With r2SCAN on HSE06 geometries, we obtain for an Al_Si-B_C pair in 4H-carborundum (4H polytype, charge +1, spin 1/2, on the hexagonal site of Si and the quasi-cubic site of C, about Cs symmetry, nucleus: Si with 3 C at 1.87 to 1.90 Å and 1 B at 1.93 Å, 1.93 Å from the atom with the most spin) (remark: this charge is never the stable one; probably depends on the cell's size; a mean over unlike nuclei or directions) a Voronoi spin population of the atom of 0.000 electrons.
With rev-vdW-DF2//r2SCAN+rVV10, we obtain for the reaction CH3(g) + H* → CH4(g) (abstraction by a radical) at a surface C atom on H-saturated diamond(110) (surface cell area 1.07 nm²) (remark: r2SCAN+rVV10 missed its lab check on barriers) an E_a (relative to the adsorbed state) of 0.25 eV, an E_TS relative to separated reactants of 0.11 eV, a barrier for the back reaction of the adsorbed products of 0.81 eV and an energetic span of the reaction path, desorption included (largest rise from any state to a later one) of 0.25 eV.
Calculations on the first TS of HF2⁻ cleaving the Si–Ge bond of Si(GeH3)2(OH)–GeH3, a SiGe cluster, with NH4⁺ present, in aqueous solution (3 further explicit waters, etchant at 1 mol/L, its parts already together, associative path; at this point: Si-F forms) with B3LYP-D4/C-PCM yield a length of the Si–Ge bond to the leaving group of 2.450 Å, an absolute value of the imaginary frequency of 108 cm^-1, a silicon–fluorine separation along the forming bond of 2.188 Å and a ∠(forming bond, bond to LG) of 180 °.
With HSE06, we obtain for an O vacancy with added 2 H near the interface of Al-doped HfO2/SiO2 on Si(001) (0.5 Å into the amorphous SiO2 from interface 2, the first interface of SiO2 with HfO2) (remark: one site in one model; not checked against measurements) an energy released on binding 2 free H atoms at constant charge 0 of 4.69 eV, a binding energy of 2 H atoms with respect to free atoms, positive for bound, Fermi level at the Si valence-band edge of 4.69 eV, an E_b(2 H), free-atom reference, positive if bound, E_F = E_VBM + E_g/2 of Si of 4.69 eV and an E_bind (positive = bound) referenced to 2 H atoms in vacuum, E_F = E_C of Si of 4.69 eV.